Computed values

r²SCAN+rVV10 run on adsorption system of CF4 on hydroxylated TiO2(001) (anatase), 4.7 terminal OH nm^-2, 0.78 intact molecules per nm² (remark: the real surface's reconstruction is left out) finished: closest nonbonded contact between adsorbate F and surface Ti = 3.31 Å, largest change in carbon-fluorine bond length on adsorption = 0.008 Å
r²SCAN+rVV10 run on CF4 on O-terminated TiN(111), with 1 ML O in the next-layer N sites and 1/3 of the O atoms capped by H, 1.08 intact molecules per nm² (remark: an idealized termination) finished: closest nonbonded contact between adsorbate F and surface Ti = 3.71 Å, largest change in carbon-fluorine bond length on adsorption = 0.002 Å